Calculated properties

We ran r²SCANh on AgBS3 [Cc, #9] and found that its calculated least direct gap is 2.55 eV, its density is 3.55 g/cm³ and its energy above competing phases is 30 meV/atom.